Calculated properties

Q: What does harmonic transition-state theory on rev-vdW-DF2 give for the reaction Ru(EtCp)* → Ru* + (EtCp)* on Ru(0001) (remark: this method missed its lab check on barriers; DFT didn't follow the whole path)?
A: The log10 k<sub>fwd</sub> (s⁻¹) at 200 °C is 2.5, the log10 k<sub>fwd</sub> (s⁻¹) at 300 °C is 4.1, the log10 k<sub>fwd</sub> (s⁻¹) at 400 °C is 5.3 and the log10 of the reverse rate coefficient in s⁻¹ per surface site at 300 °C, for unit coverages of the reacting species is 4.3.

Q: What does HSE06 on r2SCAN geometries give for an O atom (bonded to 1 Ga and 2 Zn; to 1 Ga and 3 Zn without the defect; 3.21 Å from the defect) at an O vacancy holding one H (charge -1; as H on metal; the missing O was bonded to 4 Zn; nearest metals Zn at 1.9 Å, Zn at 2.1 Å, Zn at 2.1 Å, Zn at 2.8 Å and Zn at 3.0 Å) in amorphous 1:1:4 indium-gallium-zinc oxide (remark: such values missed their lab check; a learned potential made the glass; it may ionize in a larger cell; metals trap two of the electrons, and in HSE06 such forms are almost never as stable as charge +1)?
A: The C_Q(¹⁷O) is 4.28 MHz.

Q: What does HSE06 on r2SCAN geometries give for a Zn atom (bonded to 4 O; to 5 O without the defect; 3.90 Å from the defect) at an O vacancy holding two H (charge +2; as one H on metal and a hydroxyl; the missing O was bonded to 1 In and 3 Zn; nearest metals Zn at 1.9 Å, Zn at 1.9 Å, In at 2.4 Å, Zn at 2.5 Å and Zn at 3.0 Å) in amorphous In-Zn oxide (In:Zn = 1:3) (remark: such values missed their lab check; a learned potential made the glass; the sign means little, as η is near 1)?
A: The ⁶⁷Zn NMR quadrupolar coupling parameter C_Q is 18.4 MHz.

Q: What does r2SCAN+rVV10 give for vacancy-compensated Sc-doped Pca2₁ Hf<sub>0.5</sub>Zr<sub>0.5</sub>O<sub>2</sub>, Sc on 12.5% of cation sites and vacancies on 3.12% of O sites ((001) film at 0% biaxial strain, one quasi-random Hf14Zr14Sc4O62 cell)?
A: The Born effective charge Z* of Sc (average) is 3.93 e, the Born effective charge Z* of Hf (average) is 5.19 e, the Born effective charge Z* of Zr (average) is 5.28 e and the Born effective charge Z* of O (average) is -2.62 e.

Task: estimate the ωB97X-D3(BJ) result for gaseous AlF⁺ (doublet, cation of: aluminium monofluoride).
Answer: Al–F interatomic distance 1.606 Å

Task: estimate the CCSD(T)//ωB97X-D3(BJ) result for dissociative electron attachment to gas-phase TaBr producing Ta⁻ and Br (remark: not checked against measurements; includes a large, rough spin-orbit shift; a ground state's spin is unsure; an atom's spin-orbit lowering may be too small).
Answer: E<sub>th</sub> (thermochemical, 0 K) 3.59 eV

Q: What does HSE06 on r2SCAN+rVV10 geometries give for an SnS-type monolayer of SnTe (at -2% strain along the zigzag axis with the other axis held, relaxed from a polar start) (remark: not checked against measurements)?
A: The computed band-gap energy is 0.79 eV.

Task: estimate the r2SCAN on r2SCAN+rVV10 geometries result for the adsorbed product of the step O-Mo(NtBu)2(NMe2)* + H2O → O-Mo(NtBu)2(OH)* + HNMe2 (earlier: Mo(NtBu)2(NMe2)2 binds at O-H and loses NMe2 as HNMe2) on α-cristobalite SiO<sub>2</sub>(101) slab with single (Q3) silanols at a coverage of 4.9 nm⁻² (coverage 0.61 per nm²) (remark: the product may have lower forms).
Answer: vacuum-level shift upon adsorption (vs. the adsorbate-free surface) -0.68 eV

Q: What does PBEsol on r2SCAN+rVV10 geometries give for CaTiO<sub>3</sub> perovskite ((001) film at -2% biaxial strain, space group Pm, pseudocubic axes a ≤ b) (remark: not checked against measurements)?
A: The average Born effective charge of O along the a axis is -3.12 e, the mean O BEC along b is -3.12 e and the average c-axis Born charge of oxygen is -2.89 e.

Task: estimate the r2SCAN+rVV10 result for free-standing ML β-ZrNCl containing one Re_Zr point defect (remark: depends on the cell's size; not checked against measurements).
Answer: formation energy when neutral (from hcp Re and hcp Zr) 7.22 eV

Task: estimate the r2SCAN+rVV10//rev-vdW-DF2 result for splitting of chemisorbed SiH<sub>3</sub>F into adsorbed SiH<sub>2</sub>F and a hydrogen adatom on Si-terminated WSi<sub>2</sub>(112) with the tetragonal structure (remark: the same calculation in rev-vdW-DF2 missed its lab check).
Answer: activation energy from the adsorbed reactant 0.26 eV and apparent activation energy relative to the gas-phase reactant -0.04 eV

Task: estimate the rev-vdW-DF2 result for solid-state Ti(C<sub>7</sub>H<sub>13</sub>BN)Cl<sub>3</sub> (molecular crystal, space group P21, 2 formula units per primitive cell).
Answer: average Ti–Cl bond length 2.246 Å, average Ti–B bond length 2.510 Å, average Ti–C bond length 2.349 Å, average Ti–N bond length 2.297 Å, minimum intermolecular Cl–H distance 2.72 Å and minimum intermolecular Cl–B distance 3.47 Å

Q: What does r2SCAN meta-GGA give for lithium diffusion via vacancies in cubic hafnium nitride (space group Fm-3m) (on Hf's site, paired with a vacancy of Hf) (remark: not checked against measurements; activation energies built on it missed their lab check)?
A: The migration barrier in all three dimensions is 3.66 eV and the highest transition-state energy among the impurity hops, referenced to the ground-state impurity–vacancy complex is 1.44 eV.

Q: What does r2SCAN meta-GGA give for L21 ZnNi<sub>2</sub>Ge (r2SCAN structure)?
A: The Fermi velocity averaged over the Fermi surface is 7.09 ×10⁵ m/s.

Task: estimate the transition-state theory with Eckart tunneling on PBE0-D3(BJ)//ωB97X-D3(BJ) result for the insertion channel of the gas-phase SiCl<sub>2</sub> + MoOCl<sub>3</sub> reaction leading to MoO(SiCl<sub>3</sub>)Cl<sub>2</sub> (remark: the same calculation in ωB97M-V missed its lab check on rates; in ωB97M-V at 300 °C it's limited by collisions, so only an upper bound; overstated, as the saddle lies below the reactants; may be far slower at low pressure).
Answer: log10 k<sub>HPL</sub> at 100 °C (k in cm³/molecule/s) -9.6, log10 k<sub>HPL</sub> at 200 °C (k in cm³/molecule/s) -9.5, log10 k<sub>HPL</sub> at 300 °C (k in cm³/molecule/s) -9.5 and log10 k<sub>HPL</sub> at 400 °C (k in cm³/molecule/s) -9.4

Task: estimate the rev-vdW-DF2 result for the reaction CH3CH* → CH2CH* + H* on Si-terminated NbSi2(10-12) (remark: this method missed its lab check).
Answer: activation energy from the adsorbed reactant 0.59 eV